Computed values

1. Na₄Sn₄(C₂O₄)₃F₆ (space group No. 2): r²SCAN mass per unit volume 3.55 g/cc, E_hull (compound itself excluded from the hull) 114 meV atom⁻¹, cohesive energy per atom 4.99 eV per atom
2. half-Heusler CaAuBi: r²SCAN mass per unit volume 8.99 g/cc, E_hull (compound itself excluded from the hull) -102 meV atom⁻¹, cohesive energy per atom 3.41 eV per atom, density of states at the Fermi energy 0.09 per eV per atom
3. IrP (space group No. 14): PBEsol mass per unit volume 12.99 g/cc, density of states at the Fermi energy 0.28 per eV per atom
4. MnIrAl₂ (space group No. 139): r²SCAN mass per unit volume 9.14 g/cc, E_hull (compound itself excluded from the hull) 29 meV atom⁻¹, cohesive energy per atom 5.10 eV per atom, density of states at the Fermi energy 0.31 per eV per atom